DFT-HSE06 run on Y2NiZn (110) surface (No. 225), slab thickness = 9.7 Å finished: density of states within about 0.2 eV of the Fermi level = 0.602 states/eV per atom
optB88-vdW run on TiVN (P3m1), (11-20) surface, 5.8 Å film finished: density of states within about 0.2 eV of the Fermi level = 0.798 states/eV per atom, spin polarisation near the Fermi level = 4.08 %, largest spin moment on one atom = 0.901 μB
optB86b-vdW run on V4Mo5 (No. 139) finished: density of states within about 0.2 eV of the Fermi level = 0.655 states/eV per atom
HSEsol run on LaRhNiSnAs (100) surface (No. 129), slab thickness = 6.4 Å finished: density of states within about 0.2 eV of the Fermi level = 0.590 states/eV per atom
DFT-r2SCAN run on Co4Ni3 (100) surface (No. 71), slab thickness = 4.9 Å finished: density of states within about 0.2 eV of the Fermi level = 0.836 states/eV per atom, spin polarisation near the Fermi level = -67.51 %, largest spin moment on one atom = 2.095 μB
DFT-r2SCAN run on Fe7Ga3 (No. 12) finished: density of states within about 0.2 eV of the Fermi level = 0.436 states/eV per atom, spin polarisation near the Fermi level = -19.66 %, largest spin moment on one atom = 2.666 μB
DFT-r2SCAN run on Eu5Pd2 (001) surface (No. 15), slab thickness = 11.4 Å finished: density of states within about 0.2 eV of the Fermi level = 0.983 states/eV per atom, spin polarisation near the Fermi level = 43.67 %, largest spin moment on one atom = 7.053 μB
DFT (LDA) run on Sc5Al3 (No. 123) finished: density of states within about 0.2 eV of the Fermi level = 0.889 states/eV per atom
DFT-PBEsol run on MnFe2Ni (P4mm), (110) surface, 3.4 Å film (remark: doubtful) finished: density of states within about 0.2 eV of the Fermi level = 1.239 states/eV per atom, spin polarisation near the Fermi level = -52.22 %
DFT-PBEsol run on CaRu2As2 (No. 139) finished: density of states within about 0.2 eV of the Fermi level = 0.304 states/eV per atom
DFT-HSE06 run on Mo4InGeC2 (P-6m2), (11-20) surface, 4.7 Å film finished: density of states within about 0.2 eV of the Fermi level = 0.469 states/eV per atom
HSEsol run on Ca3YHf2As6 (010) surface (No. 12), slab thickness = 5.9 Å finished: density of states within about 0.2 eV of the Fermi level = 0.285 states/eV per atom
HSEsol run on Co2PtNi8 (100) surface (No. 12), slab thickness = 18.4 Å finished: density of states within about 0.2 eV of the Fermi level = 0.239 states/eV per atom, spin polarisation near the Fermi level = -8.03 %, largest spin moment on one atom = 2.343 μB
vdW-DF-cx run on CaRhPtGa2 (No. 129) (remark: doubtful) finished: density of states within about 0.2 eV of the Fermi level = 0.359 states/eV per atom
DFT-r2SCAN run on NbW2Mo4 (110) surface (No. 69), slab thickness = 3.9 Å finished: density of states within about 0.2 eV of the Fermi level = 0.925 states/eV per atom
DFT-r2SCAN run on La2NiSn4 (010) surface (No. 38), slab thickness = 9.0 Å finished: density of states within about 0.2 eV of the Fermi level = 0.716 states/eV per atom
DFT-PBEsol run on Ca3Y (110) surface (No. 129), slab thickness = 8.0 Å finished: density of states within about 0.2 eV of the Fermi level = 1.400 states/eV per atom
DFT-HSE06 run on BaPt4In6 (001) surface (No. 121), slab thickness = 5.0 Å finished: density of states within about 0.2 eV of the Fermi level = 0.440 states/eV per atom
DFT-PBEsol run on Ag2Al7 (11-20) surface (No. 162), slab thickness = 10.2 Å finished: density of states within about 0.2 eV of the Fermi level = 0.338 states/eV per atom
AM05 run on NiCu (No. 141) finished: density of states within about 0.2 eV of the Fermi level = 1.472 states/eV per atom, mean Fermi velocity = 1.551 10⁵ m/s
r2SCAN+SOC run on HfIrIn (P-62m), (10-10) surface, 15.5 Å film finished: density of states within about 0.2 eV of the Fermi level = 0.419 states/eV per atom
OFR2 run on A15 Mo finished: density of states within about 0.2 eV of the Fermi level = 0.553 states/eV per atom
DFT-HSE06 run on La2Y3 (11-20) surface (No. 166), slab thickness = 7.2 Å finished: density of states within about 0.2 eV of the Fermi level = 1.227 states/eV per atom
DFT-HSE06 run on ordered CoGa0.75Al0.25 (110) surface (No. 123), slab thickness = 6.0 Å finished: density of states within about 0.2 eV of the Fermi level = 0.364 states/eV per atom